Calculated properties

L10 VPt(110), 9.4 Å thick film / WC / near-Fermi-level density of states (DOS, window half-width ≈ 0.2 eV) 1.085 states/eV per atom
KPrS2 in R-3m / LDA+U / near-Fermi-level density of states (DOS, window half-width ≈ 0.2 eV) 1.328 states/eV per atom / average Fermi velocity 0.321 10⁵ m/s / largest single-site spin moment (m$_{max}$) 0.012 Bohr magnetons
CaMgAu$_{2}$, (10-10)-oriented film, thickness: approx. 9 Å, indexing: ordered cell, substitution: Zn for outermost Au / HSEsol / near-Fermi-level density of states (DOS, window half-width ≈ 0.2 eV) 0.490 states/eV per atom
LaRhSb$_{2}$, (100)-oriented film, ≈13-Å-thick layer, indices in the ordered crystal's lattice basis / PBEsol / near-Fermi-level density of states (DOS, window half-width ≈ 0.2 eV) 0.658 states/eV per atom
cubic PdBiSe(001) in P2$_{1}$3, 9.6 Å thick film / r2SCAN+SOC / near-Fermi-level density of states (DOS, window half-width ≈ 0.2 eV) 0.473 states/eV per atom
tetragonal ZrNbSn in I4/mmm / PBEsol / near-Fermi-level density of states (DOS, window half-width ≈ 0.2 eV) 0.562 states/eV per atom / Hill-averaged shear modulus G$_{H}$ 44.85 GPa / modulus of elasticity (Hill average) 121.2 GPa / C$_{11}$ 160.9 GPa / C$_{12}$ 141.2 GPa / C$_{13}$ 95.52 GPa
tetragonal ScMn$_{2}$Ga$_{4}$(101) in I4/mmm, 7.9 Å thick film / PBEsol / near-Fermi-level density of states (DOS, window half-width ≈ 0.2 eV) 0.712 states/eV per atom / electron spin polarization in an energy window around E$_{F}$ -22.25 % / largest single-site spin moment (m$_{max}$) 2.874 Bohr magnetons
RhSn2 in I4/mcm, (101) surface, 6.4 Å film / LDA / near-Fermi-level density of states (DOS, window half-width ≈ 0.2 eV) 0.494 states/eV per atom
rhombohedral Ba$_{2}$Pd$_{6}$SiAs in R-3m / r²SCAN / near-Fermi-level density of states (DOS, window half-width ≈ 0.2 eV) 0.403 states/eV per atom
tetragonal Y$_{4}$CS$_{3}$(100) in I4/mmm, 8.1 Å thick film / r²SCAN (remark: doubtful) / near-Fermi-level density of states (DOS, window half-width ≈ 0.2 eV) 0.241 states/eV per atom
tetragonal ordered Ta$_{0.8}$Nb$_{0.2}$C(001) in I4/m, 4.4 Å thick film / HSE06 (remark: doubtful) / near-Fermi-level density of states (DOS, window half-width ≈ 0.2 eV) 0.224 states/eV per atom
tetragonal RhCu$_{2}$In(100) in I-4m2, 3.9 Å thick film / PBEsol / near-Fermi-level density of states (DOS, window half-width ≈ 0.2 eV) 0.589 states/eV per atom